formula  system  theory  remark  result
pristine (010) facet of Pnma NiSi (smallest lattice constant b)  surface Ni atom (bonded to 4 Si, and to 2 C of the adsorbate; 0.2 Å above the adsorbate-free surface's top heavy atom) beside intact adsorbed pyridine, coverage 0.89 per nm²  PBEsol ΔSCF on r2SCAN+rVV10 geometries  its lab check passed, but had no case like this; the thin slab distorts; the surface is metastable, as it has a lower form  core-level Ni 2p3/2 binding-energy shift (relative to the substrate's own line) -0.49 eV
adsorbate-free Ru (0001) facet  Ni atom (in C3NiO3; bonded to 3 C, and to 3 Ru of the surface) of the adsorbed product of the step Ni(CO)4 → Ni(CO)3* + CO*, coverage 0.99 per nm²  RPBE ΔSCF on r2SCAN+rVV10 geometries  not checked against measurements; the product may have lower forms; less sure for a transition metal in a compound  core-level Ni 2p3/2 binding-energy shift (relative to Ni bonded to 4 C in gaseous Ni(CO)4, after adding the adsorbate-free surface's work function) -4.12 eV
clean NiAl(110)  Ni atom (bonded to 4 C, and to 2 Ni and 2 Al of the surface) of intact adsorbed Ni(CO)4, coverage 1.08 per nm²  PBEsol ΔSCF on r2SCAN+rVV10 geometries  not checked against measurements; partly dissociated, with a bond stretched by over 18%; at best metastable, as a reacted form is lower; less sure for a transition metal in a compound  core-level Ni 2p3/2 binding-energy shift (relative to Ni bonded to 4 C in gaseous Ni(CO)4, after adding the adsorbate-free surface's work function) -2.81 eV